Computed values

lithium palladium oxide Li2Pd2O3 (Imm2), temperature: 300 | Boltzmann equation in PET-MAD, on a structure that the potential relaxed and DFT didn't | share of the lattice thermal conductivity that is tunnelling between modes at 300 K by the Boltzmann equation in a learned potential: 2 % | share of the heat-carrying phonons' scattering that is by four-phonon collisions at 300 K by the Boltzmann equation in a learned potential: 9 % | free path beyond which half of the heat is carried at 300 K by the Boltzmann equation in a learned potential: 29.8 nm
CuGaO2 (R-3m), temperature: 300 | Boltzmann equation in PET-MAD, on a structure that the potential relaxed and DFT didn't | share of the lattice thermal conductivity that is tunnelling between modes at 300 K by the Boltzmann equation in a learned potential: 1 % | share of the heat-carrying phonons' scattering that is by four-phonon collisions at 300 K by the Boltzmann equation in a learned potential: 18 % | free path beyond which half of the heat is carried at 300 K by the Boltzmann equation in a learned potential: 107.2 nm
Rb2Pd3S4 (Fddd), temperature: 300 | Boltzmann equation in PET-MAD, on a structure that the potential relaxed and DFT didn't | share of the lattice thermal conductivity that is tunnelling between modes at 300 K by the Boltzmann equation in a learned potential: 8 % | share of the heat-carrying phonons' scattering that is by four-phonon collisions at 300 K by the Boltzmann equation in a learned potential: 15 % | free path beyond which half of the heat is carried at 300 K by the Boltzmann equation in a learned potential: 6.9 nm
PbTeS3 (P2_13), temperature: 300 | Boltzmann equation in PET-MAD, on a structure that the potential relaxed and DFT didn't | share of the lattice thermal conductivity that is tunnelling between modes at 300 K by the Boltzmann equation in a learned potential: 29 % | share of the heat-carrying phonons' scattering that is by four-phonon collisions at 300 K by the Boltzmann equation in a learned potential: 11 % | free path beyond which half of the heat is carried at 300 K by the Boltzmann equation in a learned potential: 9.6 nm
HfTaN3 (Pmm2), temperature: 300 | Boltzmann equation in PET-MAD, on a structure that the potential relaxed and DFT didn't | share of the lattice thermal conductivity that is tunnelling between modes at 300 K by the Boltzmann equation in a learned potential: 1 % | share of the heat-carrying phonons' scattering that is by four-phonon collisions at 300 K by the Boltzmann equation in a learned potential: 3 % | free path beyond which half of the heat is carried at 300 K by the Boltzmann equation in a learned potential: 40.5 nm
sodium strontium cadmium antimonide Na2SrCdSb2 (Pmc2_1), temperature: 300 | Boltzmann equation in PET-MAD, on a structure that the potential relaxed and DFT didn't | share of the lattice thermal conductivity that is tunnelling between modes at 300 K by the Boltzmann equation in a learned potential: 20 % | share of the heat-carrying phonons' scattering that is by four-phonon collisions at 300 K by the Boltzmann equation in a learned potential: 10 % | free path beyond which half of the heat is carried at 300 K by the Boltzmann equation in a learned potential: 8.5 nm
RbCaBr3 (Pnma), temperature: 300 | Boltzmann equation in PET-MAD, on a structure that the potential relaxed and DFT didn't | share of the lattice thermal conductivity that is tunnelling between modes at 300 K by the Boltzmann equation in a learned potential: 30 % | share of the heat-carrying phonons' scattering that is by four-phonon collisions at 300 K by the Boltzmann equation in a learned potential: 21 % | free path beyond which half of the heat is carried at 300 K by the Boltzmann equation in a learned potential: 2.8 nm
RaMoO4 (I41/a), temperature: 300 | Boltzmann equation in PET-MAD, on a structure that the potential relaxed and DFT didn't | share of the lattice thermal conductivity that is tunnelling between modes at 300 K by the Boltzmann equation in a learned potential: 19 % | share of the heat-carrying phonons' scattering that is by four-phonon collisions at 300 K by the Boltzmann equation in a learned potential: 22 % | free path beyond which half of the heat is carried at 300 K by the Boltzmann equation in a learned potential: 7.6 nm
sodium copper germanide Na3CuGe4 (Pmmn), temperature: 300 | Boltzmann equation in PET-MAD, on a structure that the potential relaxed and DFT didn't | share of the lattice thermal conductivity that is tunnelling between modes at 300 K by the Boltzmann equation in a learned potential: 12 % | share of the heat-carrying phonons' scattering that is by four-phonon collisions at 300 K by the Boltzmann equation in a learned potential: 11 % | free path beyond which half of the heat is carried at 300 K by the Boltzmann equation in a learned potential: 11.7 nm
potassium copper silver phosphide K3CuAg2P2 (C2/m), temperature: 300 | Boltzmann equation in PET-MAD, on a structure that the potential relaxed and DFT didn't | share of the lattice thermal conductivity that is tunnelling between modes at 300 K by the Boltzmann equation in a learned potential: 16 % | share of the heat-carrying phonons' scattering that is by four-phonon collisions at 300 K by the Boltzmann equation in a learned potential: 16 % | free path beyond which half of the heat is carried at 300 K by the Boltzmann equation in a learned potential: 9.3 nm
CuRbTeO3 (P2_1/m), temperature: 300 | Boltzmann equation in PET-MAD, on a structure that the potential relaxed and DFT didn't | share of the lattice thermal conductivity that is tunnelling between modes at 300 K by the Boltzmann equation in a learned potential: 25 % | share of the heat-carrying phonons' scattering that is by four-phonon collisions at 300 K by the Boltzmann equation in a learned potential: 23 % | free path beyond which half of the heat is carried at 300 K by the Boltzmann equation in a learned potential: 3.2 nm
Ce2SbON (P4_2/mmc), temperature: 300 | Boltzmann equation in PET-OMat, on a structure that the potential relaxed and DFT didn't | share of the lattice thermal conductivity that is tunnelling between modes at 300 K by the Boltzmann equation in a learned potential: 2 % | share of the heat-carrying phonons' scattering that is by four-phonon collisions at 300 K by the Boltzmann equation in a learned potential: 11 % | free path beyond which half of the heat is carried at 300 K by the Boltzmann equation in a learned potential: 18.5 nm
Al2WO6 (P-31m), temperature: 300 | Boltzmann equation in PET-MAD, on a structure that the potential relaxed and DFT didn't | share of the lattice thermal conductivity that is tunnelling between modes at 300 K by the Boltzmann equation in a learned potential: 2 % | share of the heat-carrying phonons' scattering that is by four-phonon collisions at 300 K by the Boltzmann equation in a learned potential: 2 % | free path beyond which half of the heat is carried at 300 K by the Boltzmann equation in a learned potential: 42.1 nm
scandium aluminate (R3c), temperature: 300 | Boltzmann equation in PET-MAD, on a structure that the potential relaxed and DFT didn't | share of the lattice thermal conductivity that is tunnelling between modes at 300 K by the Boltzmann equation in a learned potential: 4 % | share of the heat-carrying phonons' scattering that is by four-phonon collisions at 300 K by the Boltzmann equation in a learned potential: 3 % | free path beyond which half of the heat is carried at 300 K by the Boltzmann equation in a learned potential: 38.8 nm
calcium thiogallate (Cccm), temperature: 300 | Boltzmann equation in PET-MAD, on a structure that the potential relaxed and DFT didn't | share of the lattice thermal conductivity that is tunnelling between modes at 300 K by the Boltzmann equation in a learned potential: 8 % | share of the heat-carrying phonons' scattering that is by four-phonon collisions at 300 K by the Boltzmann equation in a learned potential: 9 % | free path beyond which half of the heat is carried at 300 K by the Boltzmann equation in a learned potential: 15.2 nm
quartz (silica) (P3_221), temperature: 300 | Boltzmann equation in PET-MAD, on a structure that the potential relaxed and DFT didn't | share of the lattice thermal conductivity that is tunnelling between modes at 300 K by the Boltzmann equation in a learned potential: 5 % | share of the heat-carrying phonons' scattering that is by four-phonon collisions at 300 K by the Boltzmann equation in a learned potential: 19 % | free path beyond which half of the heat is carried at 300 K by the Boltzmann equation in a learned potential: 9.6 nm
tantalum ruthenium phosphide TaRuP (F-43m), temperature: 300 | Boltzmann equation in PET-OMat, on a structure that the potential relaxed and DFT didn't | share of the lattice thermal conductivity that is tunnelling between modes at 300 K by the Boltzmann equation in a learned potential: 1 % | share of the heat-carrying phonons' scattering that is by four-phonon collisions at 300 K by the Boltzmann equation in a learned potential: 4 % | free path beyond which half of the heat is carried at 300 K by the Boltzmann equation in a learned potential: 74.5 nm
BaSmCuAs2 (P63mc), temperature: 300 | Boltzmann equation in PET-OMat, on a structure that the potential relaxed and DFT didn't | share of the lattice thermal conductivity that is tunnelling between modes at 300 K by the Boltzmann equation in a learned potential: 6 % | share of the heat-carrying phonons' scattering that is by four-phonon collisions at 300 K by the Boltzmann equation in a learned potential: 8 % | free path beyond which half of the heat is carried at 300 K by the Boltzmann equation in a learned potential: 13.5 nm
indium(III) selenide (Cmc2_1), temperature: 300 | Boltzmann equation in PET-MAD, on a structure that the potential relaxed and DFT didn't | share of the lattice thermal conductivity that is tunnelling between modes at 300 K by the Boltzmann equation in a learned potential: 3 % | share of the heat-carrying phonons' scattering that is by four-phonon collisions at 300 K by the Boltzmann equation in a learned potential: 15 % | free path beyond which half of the heat is carried at 300 K by the Boltzmann equation in a learned potential: 47.0 nm
BiPO4 (P3221), temperature: 300 | Boltzmann equation in PET-MAD, on a structure that the potential relaxed and DFT didn't | share of the lattice thermal conductivity that is tunnelling between modes at 300 K by the Boltzmann equation in a learned potential: 33 % | share of the heat-carrying phonons' scattering that is by four-phonon collisions at 300 K by the Boltzmann equation in a learned potential: 20 % | free path beyond which half of the heat is carried at 300 K by the Boltzmann equation in a learned potential: 4.9 nm
Sr3BN2I3 (P21/m), temperature: 300 | Boltzmann equation in PET-MAD, on a structure that the potential relaxed and DFT didn't | share of the lattice thermal conductivity that is tunnelling between modes at 300 K by the Boltzmann equation in a learned potential: 7 % | share of the heat-carrying phonons' scattering that is by four-phonon collisions at 300 K by the Boltzmann equation in a learned potential: 10 % | free path beyond which half of the heat is carried at 300 K by the Boltzmann equation in a learned potential: 16.9 nm
BiInO4 (Cmmm), temperature: 300 | Boltzmann equation in PET-MAD, on a structure that the potential relaxed and DFT didn't | share of the lattice thermal conductivity that is tunnelling between modes at 300 K by the Boltzmann equation in a learned potential: 1 % | share of the heat-carrying phonons' scattering that is by four-phonon collisions at 300 K by the Boltzmann equation in a learned potential: 9 % | free path beyond which half of the heat is carried at 300 K by the Boltzmann equation in a learned potential: 44.6 nm
Y3AgSiSe4S3 (P6_3), temperature: 300 | Boltzmann equation in PET-MAD, on a structure that the potential relaxed and DFT didn't | share of the lattice thermal conductivity that is tunnelling between modes at 300 K by the Boltzmann equation in a learned potential: 20 % | share of the heat-carrying phonons' scattering that is by four-phonon collisions at 300 K by the Boltzmann equation in a learned potential: 8 % | free path beyond which half of the heat is carried at 300 K by the Boltzmann equation in a learned potential: 14.4 nm | lattice thermal conductivity along a at 300 K by the Boltzmann equation in a learned potential: 0.92 W/(m K) | lattice thermal conductivity along b at 300 K by the Boltzmann equation in a learned potential: 0.92 W/(m K) | lattice thermal conductivity along c at 300 K by the Boltzmann equation in a learned potential: 1.44 W/(m K)
Rb3AsSe4 (R3c), temperature: 300 | Boltzmann equation in PET-MAD, on a structure that the potential relaxed and DFT didn't | share of the lattice thermal conductivity that is tunnelling between modes at 300 K by the Boltzmann equation in a learned potential: 44 % | share of the heat-carrying phonons' scattering that is by four-phonon collisions at 300 K by the Boltzmann equation in a learned potential: 17 % | free path beyond which half of the heat is carried at 300 K by the Boltzmann equation in a learned potential: 1.9 nm
zinc-blende CdSe (F-43m), temperature: 300, grain: 50 | Boltzmann equation in PET-MAD, on a structure that the potential relaxed and DFT didn't | share of the lattice thermal conductivity that is tunnelling between modes at 300 K by the Boltzmann equation in a learned potential: 2 % | share of the heat-carrying phonons' scattering that is by four-phonon collisions at 300 K by the Boltzmann equation in a learned potential: 45 % | free path beyond which half of the heat is carried at 300 K by the Boltzmann equation in a learned potential: 286.1 nm | mean lattice thermal conductivity in grains of 50 nm at 300 K by the Boltzmann equation in a learned potential: 2.65 W/(m K)
ordered Mg0.5Cd0.5TeO3 (P2_1/c), temperature: 300 | Boltzmann equation in PET-MAD, on a structure that the potential relaxed and DFT didn't | share of the lattice thermal conductivity that is tunnelling between modes at 300 K by the Boltzmann equation in a learned potential: 11 % | share of the heat-carrying phonons' scattering that is by four-phonon collisions at 300 K by the Boltzmann equation in a learned potential: 4 % | free path beyond which half of the heat is carried at 300 K by the Boltzmann equation in a learned potential: 22.4 nm
KCu2VS4 (Ama2), temperature: 300 | Boltzmann equation in PET-MAD, on a structure that the potential relaxed and DFT didn't | share of the lattice thermal conductivity that is tunnelling between modes at 300 K by the Boltzmann equation in a learned potential: 24 % | share of the heat-carrying phonons' scattering that is by four-phonon collisions at 300 K by the Boltzmann equation in a learned potential: 21 % | free path beyond which half of the heat is carried at 300 K by the Boltzmann equation in a learned potential: 5.2 nm
potassium copper gold phosphide K4CuAuP2 (C2/m), temperature: 300 | Boltzmann equation in PET-MAD, on a structure that the potential relaxed and DFT didn't | share of the lattice thermal conductivity that is tunnelling between modes at 300 K by the Boltzmann equation in a learned potential: 15 % | share of the heat-carrying phonons' scattering that is by four-phonon collisions at 300 K by the Boltzmann equation in a learned potential: 17 % | free path beyond which half of the heat is carried at 300 K by the Boltzmann equation in a learned potential: 6.7 nm
sodium lutetium silicide NaLuSi (F-43m), temperature: 300, grain: 50 | Boltzmann equation in PET-MAD, on a structure that the potential relaxed and DFT didn't | share of the lattice thermal conductivity that is tunnelling between modes at 300 K by the Boltzmann equation in a learned potential: 1 % | share of the heat-carrying phonons' scattering that is by four-phonon collisions at 300 K by the Boltzmann equation in a learned potential: 10 % | free path beyond which half of the heat is carried at 300 K by the Boltzmann equation in a learned potential: 199.0 nm | mean lattice thermal conductivity in grains of 50 nm at 300 K by the Boltzmann equation in a learned potential: 3.63 W/(m K)
KYTe2O6 (P2_1/c), temperature: 300 | Boltzmann equation in PET-MAD, on a structure that the potential relaxed and DFT didn't | share of the lattice thermal conductivity that is tunnelling between modes at 300 K by the Boltzmann equation in a learned potential: 23 % | share of the heat-carrying phonons' scattering that is by four-phonon collisions at 300 K by the Boltzmann equation in a learned potential: 12 % | free path beyond which half of the heat is carried at 300 K by the Boltzmann equation in a learned potential: 5.5 nm
sodium silver gold oxide NaAg2AuO2 (Ibam), temperature: 300 | Boltzmann equation in PET-MAD, on a structure that the potential relaxed and DFT didn't | share of the lattice thermal conductivity that is tunnelling between modes at 300 K by the Boltzmann equation in a learned potential: 9 % | share of the heat-carrying phonons' scattering that is by four-phonon collisions at 300 K by the Boltzmann equation in a learned potential: 20 % | free path beyond which half of the heat is carried at 300 K by the Boltzmann equation in a learned potential: 8.7 nm
cesium rubidium selenide CsRbSe (Pnma), temperature: 300 | Boltzmann equation in PET-MAD, on a structure that the potential relaxed and DFT didn't | share of the lattice thermal conductivity that is tunnelling between modes at 300 K by the Boltzmann equation in a learned potential: 18 % | share of the heat-carrying phonons' scattering that is by four-phonon collisions at 300 K by the Boltzmann equation in a learned potential: 15 % | free path beyond which half of the heat is carried at 300 K by the Boltzmann equation in a learned potential: 8.7 nm